DFT results

HSE06 predicts that Ni on Si's site in diamond cubic Si in Fd-3m (charge -2, spin 1, about C3v symmetry, nucleus: Si with 4 Si at 2.35 to 2.36 Å, 6.02 Å from the atom with the most spin, mean of 3 alike) (remark: the isotropic part lacks core polarization) has a ²⁹Si isotropic hyperfine coupling constant of -4.24 MHz and an A<sub>dip</sub>(²⁹Si) (A∥ = A<sub>iso</sub> + 2A_dip) of -0.52 MHz.
HSE06 gives Zn on the Si site in 4H-carborundum (4H polytype, charge +1, spin 3/2, on the hexagonal site of Si, about C3v symmetry, nucleus: Si with 4 C at 1.87 to 1.89 Å, 1.87 Å from the atom with the most spin, mean of 6 alike) (remark: the isotropic part lacks core polarization) a ²⁹Si isotropic hyperfine coupling constant of 8.41 MHz and an A<sub>dip</sub>(²⁹Si) (A∥ = A<sub>iso</sub> + 2A_dip) of -0.58 MHz.
r2SCAN on HSE06 geometries gives Zr on Si's site next to a vacancy of O in alpha-quartz SiO2 in P3221 (charge -1, spin 1/2, about C1 symmetry, nucleus: Si with 4 O at 1.58 to 1.63 Å, 3.27 Å from the atom with the most spin) (remark: the isotropic part lacks core polarization) a ²⁹Si isotropic hyperfine coupling constant of -18.9 MHz and an A<sub>dip</sub>(²⁹Si) (A∥ = A<sub>iso</sub> + 2A_dip) of -1.07 MHz.
r2SCAN on HSE06 geometries predicts that C on Si's site next to a vacancy of Si in β-Si3N4 in P63/m (charge 0, spin 1, about C1 symmetry, nucleus: Si with 4 N at 1.72 to 1.74 Å, 1.72 Å from the atom with the most spin) (remark: the ground state is unsure; the isotropic part lacks core polarization) has a ²⁹Si isotropic hyperfine coupling constant of 13.9 MHz and an A<sub>dip</sub>(²⁹Si) (A∥ = A<sub>iso</sub> + 2A_dip) of -0.61 MHz.
HSE06 gives C on the N site in sinoite (disilicon dinitride oxide) (charge 0, spin 1/2, about C1 symmetry, nucleus: Si with 1 O at 1.62 Å and 3 N at 1.71 to 1.73 Å, 4.42 Å from the atom with the most spin) (remark: the isotropic part lacks core polarization) a ²⁹Si isotropic hyperfine coupling constant of -5.30 MHz and an A<sub>dip</sub>(²⁹Si) (A∥ = A<sub>iso</sub> + 2A_dip) of -0.57 MHz.